HSE06 predicts that Br on C's site in 3C-SiC (F-43m) (charge +1) (remark: from a small supercell, whose images affect the defect strongly) has a shortest Br–Si distance around Br (×4) of 2.36 Å and a Br–Si stretching force constant for the 4 nearest Si neighbors of 4.1 eV/Å².